{"compound": "otherwise H-covered Si(001)-2×1 with unrebonded SB steps", "system": "reaction Si2H6(g) → SiH3* + SiH3* (dissociative adsorption) at two neighbouring atoms of a step's edge (bare Si and bare Si), 4.73 nm² cell", "method": "r²SCAN+rVV10", "remark": "its electronic state is in doubt", "Si-Si distance at the transition state (a bond that the reaction forms, shorter of two) [Å]": 2.53, "Si-Si distance at the transition state (a bond that the reaction forms, longer of two) [Å]": 3.13, "transition-state interatomic distance of the Si–Si bond broken in the reaction [angstrom]": 2.54, "lower bound on the imaginary mode frequency at the first-order saddle point [cm⁻¹]": 493}
{"compound": "clean, fully strained Si0.5Ge0.5(001)-2×1, lattice-matched in plane to Si (strain −2.0%)", "system": "reaction SiH2Cl2(g) → SiHCl2* + H* (dissociative adsorption) at the two atoms of one dimer (bare Si and bare Si), 2.36 nm² cell", "method": "r²SCAN+rVV10", "remark": "one random arrangement of the alloy", "TS distance between the two Si atoms that become bonded [angstrom]": 2.82, "transition-state interatomic distance of the H–Si bond made in the reaction [angstrom]": 1.66, "d(Si–H) at the TS (bond cleaved) [angstrom]": 1.62, "lower bound on the imaginary mode frequency at the first-order saddle point [cm⁻¹]": 81}
{"compound": "otherwise H-covered Si(001)-2×1, with one P atom just under the site", "system": "reaction SiH2Cl2(g) → SiH2Cl* + Cl* (dissociative adsorption) at the two atoms of one dimer (bare Si and bare Si), 2.36 nm² cell", "method": "r²SCAN+rVV10", "TS distance between the two Si atoms that become bonded [angstrom]": 2.74, "transition-state interatomic distance of the Cl–Si bond made in the reaction [angstrom]": 4.36, "d(Si–Cl) at the TS (bond cleaved) [angstrom]": 2.09, "lower bound on the imaginary mode frequency at the first-order saddle point [cm⁻¹]": 44}
{"compound": "clean Si(001)-2×1 with one Ga atom at the nearest top-layer site of the same type, not bonded to the site", "system": "reaction SiH3CH3(g) → SiH2CH3* + H* (dissociative adsorption) at the two atoms of one dimer (bare Si and bare Si), 2.36 nm² cell", "method": "r²SCAN+rVV10", "TS distance between the two Si atoms that become bonded [angstrom]": 2.82, "transition-state interatomic distance of the H–Si bond made in the reaction [angstrom]": 1.59, "d(Si–H) at the TS (bond cleaved) [angstrom]": 1.73, "lower bound on the imaginary mode frequency at the first-order saddle point [cm⁻¹]": 138}
{"compound": "clean Si(001)-(2×1) surface with one As substituted just below the reaction site", "system": "reaction Si2H6(g) → Si2H5* + H* (dissociative adsorption) at the two atoms of one dimer (bare Si and bare Si), 2.36 nm² cell", "method": "r²SCAN+rVV10", "TS distance between the two Si atoms that become bonded [angstrom]": 2.88, "transition-state interatomic distance of the H–Si bond made in the reaction [angstrom]": 1.59, "d(Si–H) at the TS (bond cleaved) [angstrom]": 1.76, "lower bound on the imaginary mode frequency at the first-order saddle point [cm⁻¹]": 197}
{"compound": "clean Si(001)-(2×1) surface with one Sn substituted just below the reaction site", "system": "reaction Si2H6(g) → Si2H5* + H* (dissociative adsorption) at the two atoms of one dimer (bare Si and bare Si), 2.36 nm² cell", "method": "r²SCAN+rVV10", "TS distance between the two Si atoms that become bonded [angstrom]": 2.77, "transition-state interatomic distance of the H–Si bond made in the reaction [angstrom]": 1.59, "d(Si–H) at the TS (bond cleaved) [angstrom]": 1.75, "lower bound on the imaginary mode frequency at the first-order saddle point [cm⁻¹]": 138}
{"compound": "clean Si(001)-2×1, with one Sb atom just under the site", "system": "reaction Si2H6(g) → Si2H5* + H* (dissociative adsorption) at the two atoms of one dimer (bare Si and bare Si), 2.36 nm² cell", "method": "r²SCAN+rVV10", "remark": "its electronic state is in doubt", "TS distance between the two Si atoms that become bonded [angstrom]": 2.77, "transition-state interatomic distance of the H–Si bond made in the reaction [angstrom]": 1.58, "d(Si–H) at the TS (bond cleaved) [angstrom]": 1.78, "lower bound on the imaginary mode frequency at the first-order saddle point [cm⁻¹]": 155}
{"compound": "clean, fully strained Si0.25Ge0.75(001)-2×1, lattice-matched in plane to Si (strain −3.0%)", "system": "reaction SiH4(g) → SiH3* + H* (dissociative adsorption) at the two atoms of one dimer (bare Si and bare Si), 2.36 nm² cell", "method": "r²SCAN+rVV10", "remark": "one random arrangement of the alloy", "TS distance between the two Si atoms that become bonded [angstrom]": 2.75, "transition-state interatomic distance of the H–Si bond made in the reaction [angstrom]": 1.60, "d(Si–H) at the TS (bond cleaved) [angstrom]": 1.74, "lower bound on the imaginary mode frequency at the first-order saddle point [cm⁻¹]": 186}